r²SCAN predicts that CCs4PbTe [R3m] has a volume of 55.9 Å^3/atom.